Calculated properties

PrY3Zn2 (P21/m, No. 11) by r2SCAN, for the best-conducting or the mean polarisation (remark: above a zero of ε1 at 0.95 eV that is too damped to count) => energy of the lowest-lying plasmon mode for the most conducting or the mean polarization 12.30 eV
PdCu5Al2 (P4/mmm, No. 123) by r2SCAN, for the best-conducting or the mean polarisation (remark: above a zero of ε1 at 4.89 eV that is too damped to count) => energy of the lowest-lying plasmon mode for the most conducting or the mean polarization 15.96 eV
Hf8C4N3 (C2/m, No. 12) by r2SCAN, for the best-conducting or the mean polarisation (remark: above a zero of ε1 at 1.68 eV that is too damped to count) => energy of the lowest-lying plasmon mode for the most conducting or the mean polarization 21.07 eV
Sr3PtZn3 (Imm2) by r2SCAN, for the best-conducting or the mean polarisation => energy of the lowest-lying plasmon mode for the most conducting or the mean polarization 7.05 eV
Hf2GeAs3 (P-4m2, No. 115), wavelength: 633, thickness: 10 by r2SCAN, for the best-conducting or the mean polarisation (remark: above a zero of ε1 at 1.65 eV that is too damped to count) => energy of the lowest-lying plasmon mode for the most conducting or the mean polarization 19.36 eV
ScIrSi (Pnma, No. 62) by r2SCAN+rVV10, for the best-conducting or the mean polarisation (remark: above a zero of ε1 at 0.37 eV that is too damped to count) => energy of the lowest-lying plasmon mode for the most conducting or the mean polarization 19.87 eV
half-Heusler MgNiSb, wavelength: 555, thickness: 200 by PBEsol, for the best-conducting or the mean polarisation (remark: above a zero of ε1 at 1.64 eV that is too damped to count) => energy of the lowest-lying plasmon mode for the most conducting or the mean polarization 15.00 eV
Sc3PdGa3 (C2/m) by r2SCAN, for the best-conducting or the mean polarisation (remark: above a zero of ε1 at 2.55 eV that is too damped to count) => energy of the lowest-lying plasmon mode for the most conducting or the mean polarization 14.03 eV